Calculated properties

formula; space group; system; functional; remark; result
Ra2YOsO6; Fm-3m; Se substituting for O, 1 in 18; HSE06; not the ground state; "theoretical widest gap near the Fermi level 1.459 eV; theoretical gap between filled and empty levels 1.459 eV; net spin moment of the cell 8.997 μB; largest spin moment on one atom 2.192 μB"
orthorhombic Hf₂NbAl (010) surface; Cmcm; d_slab = 14.8 Å; TM; -; density of states within about 0.2 eV of the Fermi level 1.100 states/eV per atom
trigonal In₄GaAlSb₆; P3m1; neutral Sb monovacancy (site 4 of 6), 36-atom supercell, referenced to the pure elements; r2SCAN+SOC; doubtful: it includes the strain energy of another functional's geometry; defect formation energy 2.81 eV
In3GaAl2N6; C2; -; r2SCAN+D3(BJ); -; energy of formation -0.69 eV/atom
cubic triniobium tin; -; Au substituting for Nb, sublattice concentration 1/24; r2SCAN+SOC; -; density of states within about 0.4 eV of the Fermi level 0.869 states/eV per atom
NbNi; P4/mmm; -; PBEsol; -; lowest optical phonon at the zone centre (negative if imaginary) 186.6 cm⁻¹
hexagonal Mg₃Y₂Cu; P6₃/mmc; Mn substituting for Mg, 16.7% Mn-doped; r2SCAN; -; "density of states within about 0.4 eV of the Fermi level 0.900 states/eV per atom; spin polarisation near the Fermi level -15.14 %; net spin moment of the cell 3.165 μB; largest spin moment on one atom 4.175 μB"
MgCd2Zn2Se5; R3m; neutral Se interstitial, 40-atom cell; HSE06; -; "theoretical widest gap near the Fermi level 1.947 eV; theoretical gap between filled and empty levels 1.947 eV"
Ca₄GeS₅; -; slab cut parallel to the (100) plane, approximately 9 Å thick, indexed in the ordered unit cell, with Cd on the outermost Ca sites; AM05; -; electron affinity 3.53 eV
monoclinic CaHOAt; C2/m; Te substituting for At, sublattice concentration 1/8; PBEsol; doubtful; "net spin moment of the cell 0.236 μB; largest spin moment on one atom 0.054 μB"
monoclinic Cd₂ZnTe₃; Cc; -; r2SCAN; -; energy of formation -0.56 eV/atom
VCo8; I4/mmm; -; PBEsol; doubtful; "lattice constant a 7.379 Å; lattice constant c 3.467 Å; density 9.192 g/cm³; mean distance to the nearest neighbour 2.432 Å; shortest distance between two atoms 2.423 Å"
trigonal ordered HfSnS₁.₅Se₂.₅; P3m1; neutral Se antisite on the Sn site (next to 6 Se), 36-atom supercell, referenced to the pure elements; rVV10; -; defect formation energy 1.32 eV
monoclinic ordered MoSSe₀.₅Te₀.₅; C2/m; -; r2SCAN+rVV10; -; hole mass (harmonic mean over directions) 1.103 m_e
tetragonal RuPb₂; I4/mcm; -; r2SCAN; -; bulk modulus 102 GPa
HgCd2; I4/mmm; -; HSE06; -; "density of states within about 0.2 eV of the Fermi level 0.248 states/eV per atom; mean Fermi velocity 14.57 10⁵ m/s"
orthorhombic Ti₂Cu₃Al; Cmmm; -; AM05; doubtful: it includes the strain energy of another functional's geometry; energy of formation -0.13 eV/atom
orthorhombic Lu₂PdCu; Pmc2₁; -; PBEsol; -; volume 19.8 Å³/atom
monoclinic YSc₄InN₆; Pm; neutral N monovacancy (next to 2 In, 3 Sc and 1 Y), 24-atom supercell, referenced to the pure elements; HSE06; doubtful: it includes the strain energy of another functional's geometry; defect formation energy 2.80 eV
BaMgGa₃; -; slab cut parallel to the (100) plane, t ≈ 14 Å, outermost Ga atoms replaced with In; r2SCAN; -; density of states within about 0.2 eV of the Fermi level 0.417 states/eV per atom
trigonal ordered Sn₀.₅Si₁.₅GeC; P3m1; neutral Ge antisite on the Si site (site 1 of 6), 48-atom supercell, referenced to the pure elements; rMS-RPBEl; doubtful: it includes the strain energy of another functional's geometry; defect formation energy 0.47 eV
orthorhombic Au₆Cu₅ (001) surface; Immm; d_slab = 5.9 Å; HSE06; doubtful; work function 4.84 eV
ScV2Ga4; I4/mmm; (101) surface, 8.0 Å film; r2SCAN; -; surface energy 1.65 J/m2
tetragonal AuCu₅Ga₂; I4/mmm; -; r2SCAN; -; density of states within about 0.4 eV of the Fermi level 0.287 states/eV per atom